Simulation summary

| Formula | System | Functional | Result |
|---|---|---|---|
| [TeOF5(OH)]²⁻ anion in water | pentagonal-bipyramidal geometry, singlet state | B3LYP-D4/C-PCM with 12 explicit outer waters | average Te–F bond length 2.048 Å; mean Te–O(oxido) bond length 1.840 Å; average Te–OH bond length 1.912 Å; number of solute–H···OH₂ hydrogen bonds to the outer waters 1; number of solute–outer water hydrogen bonds with the solute as acceptor 8 |
| [TeF4(H2O)](aq) | square pyramidal, singlet | B3LYP-D4/C-PCM with 12 explicit outer waters | average Te–F bond length 2.004 Å; mean Te–O(H2O) bond length 2.174 Å; number of solute–H···OH₂ hydrogen bonds to the outer waters 2; number of solute–outer water hydrogen bonds with the solute as acceptor 3 |